Q: What does GGA-PBEsol give for Er-substituted anatase TiO2 with 2 Er on the Ti sublattice and 1 vacancy on the O sublattice per 16 f.u. (lowest-energy configuration found, zero stress) (remark: the same calculation in r2SCAN+rVV10 missed its lab check; the rutile cell can't hold a distortion that may lower it; the anatase cell is probably only metastable; these methods wrongly put other TiO2 phases below rutile)?
A: The energy difference ΔE relative to the rutile structure is -47.0 meV per formula unit.

Q: What does DFT-LDA give for α-PbO2-type TiO2 with 2 Mg for Ti and 2 O vacancies in 8 formula units (lowest-energy configuration found, zero stress) (remark: the same calculation in r2SCAN+rVV10 missed its lab check; the rutile cell is probably only metastable; the α-PbO2-type cell is probably only metastable; the α-PbO2-type cell is partly reconstructed; these methods wrongly put other TiO2 phases below rutile; the α-PbO2-type cell's phonons weren't tested)?
A: The energy difference ΔE relative to the rutile structure is -81.7 meV per formula unit.

Task: estimate the GGA-PBEsol result for α-PbO2-type TiO2 co-doped with 2 Sb on Ti sites and 2 N on O sites in 8 formula units (lowest-energy configuration found, zero stress) (remark: the same calculation in r2SCAN+rVV10 missed its lab check; these methods wrongly put other TiO2 phases below rutile; the α-PbO2-type cell's phonons weren't tested).
Answer: energy difference ΔE relative to the rutile structure -32.1 meV per formula unit

Q: What does r²SCAN+rVV10 give for the 8-formula-unit anatase TiO2 cell containing 1 Al_Ti and 1 F_O (lowest-energy configuration found, zero stress) (remark: this method missed its lab check; these methods wrongly put other TiO2 phases below rutile)?
A: The energy difference ΔE relative to the rutile structure is 28.5 meV per formula unit.

Q: What does r²SCAN+rVV10 give for α-PbO2-type TiO2 with 1 Y for Ti and 1 Ta for Ti in 16 formula units (lowest arrangement found, stress-free) (remark: this method missed its lab check; the rutile cell can't hold a distortion that may lower it; these methods wrongly put other TiO2 phases below rutile; the α-PbO2-type cell's phonons weren't tested)?
A: The energy difference ΔE relative to the rutile structure is -51.8 meV per formula unit.

Task: estimate the r²SCAN+rVV10 result for anatase TiO2 with 1 B for Ti and 1 F for O in 8 formula units (lowest arrangement found, stress-free) (remark: this method missed its lab check; these methods wrongly put other TiO2 phases below rutile).
Answer: energy difference ΔE relative to the rutile structure 44.7 meV per formula unit

Q: What does HSE06 on r²SCAN+rVV10 geometries give for anatase TiO2 with 2 Al for Ti and 2 Sb for Ti in 8 formula units (lowest arrangement found, stress-free) (remark: the same calculation in r2SCAN+rVV10 missed its lab check; these methods wrongly put other TiO2 phases below rutile)?
A: The energy difference ΔE relative to the rutile structure is 61.6 meV per formula unit.

Q: What does GGA-PBEsol give for baddeleyite-type TiO2 (at zero stress) (remark: not checked against measurements; the baddeleyite-type cell is probably only metastable; these methods wrongly put other TiO2 phases below rutile; the baddeleyite-type cell's phonons weren't tested)?
A: The energy difference ΔE relative to the rutile structure is 13.9 meV per formula unit.

Task: estimate the HSE06 on r²SCAN+rVV10 geometries result for brookite TiO2 with 2 B for Ti and 1 O vacancy in 8 formula units (lowest arrangement found, stress-free) (remark: the same calculation in r2SCAN+rVV10 missed its lab check; the rutile cell is probably only metastable; the brookite cell is partly reconstructed; these methods wrongly put other TiO2 phases below rutile; the brookite cell's phonons weren't tested).
Answer: energy difference ΔE relative to the rutile structure -76.9 meV per formula unit

Task: estimate the r²SCAN+rVV10 result for anatase TiO2 with 2 Gd for Ti and 1 O vacancy in 16 formula units (lowest arrangement found, stress-free) (remark: this method missed its lab check; the rutile cell is partly reconstructed; the rutile cell can't hold a distortion that may lower it; the anatase cell is probably only metastable; these methods wrongly put other TiO2 phases below rutile).
Answer: energy difference ΔE relative to the rutile structure 3.5 meV per formula unit

Q: What does GGA-PBEsol give for α-PbO2-type TiO2 co-doped with 2 P on Ti sites and 2 N on O sites in 8 formula units (lowest-energy configuration found, zero stress) (remark: the same calculation in r2SCAN+rVV10 missed its lab check; the rutile cell is partly reconstructed; the α-PbO2-type cell is probably only metastable; these methods wrongly put other TiO2 phases below rutile; the α-PbO2-type cell's phonons weren't tested)?
A: The energy difference ΔE relative to the rutile structure is 31.0 meV per formula unit.

Q: What does DFT-LDA give for anatase TiO2 with 1 In for Ti and 1 Cl for O in 8 formula units (lowest arrangement found, stress-free) (remark: the same calculation in r2SCAN+rVV10 missed its lab check; functionals give different forms of the anatase cell; these methods wrongly put other TiO2 phases below rutile)?
A: The energy difference ΔE relative to the rutile structure is 64.2 meV per formula unit.

Task: estimate the DFT-LDA result for brookite TiO2 with 3 Ge for Ti in 8 formula units (one quasi-random cell, stress-free) (remark: the same calculation in r2SCAN+rVV10 missed its lab check; these methods wrongly put other TiO2 phases below rutile; the brookite cell's phonons weren't tested).
Answer: energy difference ΔE relative to the rutile structure 18.8 meV per formula unit

Q: What does HSE06 on r²SCAN+rVV10 geometries give for Be-doped anatase TiO2 with 1 Be on the Ti sublattice and 2 H at interstitial sites per 8 f.u. (lowest-energy configuration found, zero stress) (remark: the same calculation in r2SCAN+rVV10 missed its lab check; the rutile cell is partly reconstructed; these methods wrongly put other TiO2 phases below rutile)?
A: The energy difference ΔE relative to the rutile structure is 5.0 meV per formula unit.

Task: estimate the HSE06 on r²SCAN+rVV10 geometries result for the α-PbO2 phase of TiO2 with 2 gallium in place of titanium and 1 oxygen vacancy per 8 formula units (lowest-energy configuration found, zero stress) (remark: the same calculation in r2SCAN+rVV10 missed its lab check; these methods wrongly put other TiO2 phases below rutile; the α-PbO2-type cell's phonons weren't tested).
Answer: energy difference ΔE relative to the rutile structure 32.4 meV per formula unit

Q: What does GGA-PBEsol give for anatase-type TiO2 with 4 substitutional Ta and 1 vacancy, all on the Ti sublattice, per 12-formula-unit cell (lowest-energy configuration found, zero stress) (remark: the same calculation in r2SCAN+rVV10 missed its lab check; the rutile cell can't hold a distortion that may lower it; these methods wrongly put other TiO2 phases below rutile)?
A: The energy difference ΔE relative to the rutile structure is -49.1 meV per formula unit.

Q: What does GGA-PBEsol give for α-PbO2-type TiO2 with 1 Ca for Ti and 1 O vacancy in 16 formula units (lowest arrangement found, stress-free) (remark: the same calculation in r2SCAN+rVV10 missed its lab check; the rutile cell can't hold a distortion that may lower it; the α-PbO2-type cell is partly reconstructed; these methods wrongly put other TiO2 phases below rutile; the α-PbO2-type cell's phonons weren't tested)?
A: The energy difference ΔE relative to the rutile structure is -37.0 meV per formula unit.

Q: What does HSE06 on r²SCAN+rVV10 geometries give for α-PbO2-type TiO2 with 2 Bi for Ti and 1 O vacancy in 12 formula units (lowest arrangement found, stress-free) (remark: the same calculation in r2SCAN+rVV10 missed its lab check; the rutile cell is partly reconstructed; the rutile cell can't hold a distortion that may lower it; the α-PbO2-type cell is partly reconstructed; these methods wrongly put other TiO2 phases below rutile; the α-PbO2-type cell's phonons weren't tested)?
A: The energy difference ΔE relative to the rutile structure is -81.7 meV per formula unit.

Q: What does HSE06 on r²SCAN+rVV10 geometries give for anatase TiO2 with 4 Al for Ti and 2 O vacancies in 12 formula units (lowest arrangement found, stress-free) (remark: the same calculation in r2SCAN+rVV10 missed its lab check; these methods wrongly put other TiO2 phases below rutile)?
A: The energy difference ΔE relative to the rutile structure is -170.3 meV per formula unit.

Q: What does HSE06 on r²SCAN+rVV10 geometries give for anatase TiO2 with 4 In for Ti and 4 Ta for Ti in 8 formula units (lowest arrangement found, stress-free) (remark: the same calculation in r2SCAN+rVV10 missed its lab check; these methods wrongly put other TiO2 phases below rutile)?
A: The energy difference ΔE relative to the rutile structure is -35.4 meV per formula unit.

Q: What does GGA-PBEsol give for α-PbO2-type TiO2 co-doped with 1 Lu on Ti sites and 1 F on O sites in 8 formula units (lowest-energy configuration found, zero stress) (remark: the same calculation in r2SCAN+rVV10 missed its lab check; these methods wrongly put other TiO2 phases below rutile; the α-PbO2-type cell's phonons weren't tested)?
A: The energy difference ΔE relative to the rutile structure is -22.5 meV per formula unit.

Task: estimate the r²SCAN+rVV10 result for α-PbO2-type TiO2 with 1 Sn for Ti in 16 formula units (stress-free) (remark: this method missed its lab check; these methods wrongly put other TiO2 phases below rutile; the α-PbO2-type cell's phonons weren't tested).
Answer: energy difference ΔE relative to the rutile structure -29.5 meV per formula unit

Q: What does DFT-LDA give for anatase-phase TiO2 in which 4 In and 4 Sb replace Ti atoms in a cell of 8 formula units (lowest-energy configuration found, zero stress) (remark: the same calculation in r2SCAN+rVV10 missed its lab check; these methods wrongly put other TiO2 phases below rutile)?
A: The energy difference ΔE relative to the rutile structure is 237.2 meV per formula unit.

Q: What does HSE06 on r²SCAN+rVV10 geometries give for α-PbO2-type TiO2 with 2 Sc for Ti and 1 O vacancy in 16 formula units (lowest arrangement found, stress-free) (remark: the same calculation in r2SCAN+rVV10 missed its lab check; the rutile cell can't hold a distortion that may lower it; these methods wrongly put other TiO2 phases below rutile; the α-PbO2-type cell's phonons weren't tested)?
A: The energy difference ΔE relative to the rutile structure is 23.6 meV per formula unit.

Q: What does DFT-LDA give for brookite TiO2 with 1 Al for Ti and 1 Ta for Ti in 8 formula units (lowest-energy configuration found, zero stress) (remark: the same calculation in r2SCAN+rVV10 missed its lab check; these methods wrongly put other TiO2 phases below rutile; the brookite cell's phonons weren't tested)?
A: The energy difference ΔE relative to the rutile structure is -28.1 meV per formula unit.

Q: What does r²SCAN+rVV10 give for the α-PbO2 phase of TiO2 with 5 hafnium in place of titanium per 8 formula units (single SQS, relaxed to zero stress) (remark: this method missed its lab check; these methods wrongly put other TiO2 phases below rutile; the α-PbO2-type cell's phonons weren't tested)?
A: The energy difference ΔE relative to the rutile structure is -43.1 meV per formula unit.

Task: estimate the r²SCAN+rVV10 result for TiO2:Al,Sb (α-PbO2 type, 1 Al_Ti + 1 Sb_Ti per 16 f.u.) (lowest-energy configuration found, zero stress) (remark: this method missed its lab check; these methods wrongly put other TiO2 phases below rutile; the α-PbO2-type cell's phonons weren't tested).
Answer: energy difference ΔE relative to the rutile structure -8.5 meV per formula unit

Task: estimate the r²SCAN+rVV10 result for the 8-formula-unit anatase TiO2 cell containing 2 Y_Ti and 2 Cl_O (lowest-energy configuration found, zero stress) (remark: this method missed its lab check; functionals give different forms of the anatase cell; these methods wrongly put other TiO2 phases below rutile).
Answer: energy difference ΔE relative to the rutile structure 22.6 meV per formula unit

Q: What does HSE06 on r²SCAN+rVV10 geometries give for anatase TiO2 with 2 Y for Ti and 1 Mo for Ti in 8 formula units (lowest arrangement found, stress-free) (remark: the same calculation in r2SCAN+rVV10 missed its lab check; the anatase cell is partly reconstructed; these methods wrongly put other TiO2 phases below rutile)?
A: The energy difference ΔE relative to the rutile structure is -104.1 meV per formula unit.

Task: estimate the DFT-LDA result for the α-PbO2 phase of TiO2 with 1 tellurium in place of titanium per 8 formula units (at zero stress) (remark: the same calculation in r2SCAN+rVV10 missed its lab check; these methods wrongly put other TiO2 phases below rutile; the α-PbO2-type cell's phonons weren't tested).
Answer: energy difference ΔE relative to the rutile structure -28.7 meV per formula unit

Task: estimate the HSE06 on r²SCAN+rVV10 geometries result for the α-PbO2 phase of TiO2 with 1 calcium in place of titanium and 1 oxygen vacancy per 12 formula units (lowest-energy configuration found, zero stress) (remark: the same calculation in r2SCAN+rVV10 missed its lab check; the rutile cell is partly reconstructed; the rutile cell can't hold a distortion that may lower it; the α-PbO2-type cell is partly reconstructed; these methods wrongly put other TiO2 phases below rutile; the α-PbO2-type cell's phonons weren't tested).
Answer: energy difference ΔE relative to the rutile structure -41.4 meV per formula unit

Q: What does HSE06 on r²SCAN+rVV10 geometries give for anatase-phase TiO2 in which 1 Zn and 2 Ta replace Ti atoms in a cell of 8 formula units (lowest-energy configuration found, zero stress) (remark: the same calculation in r2SCAN+rVV10 missed its lab check; these methods wrongly put other TiO2 phases below rutile)?
A: The energy difference ΔE relative to the rutile structure is -63.8 meV per formula unit.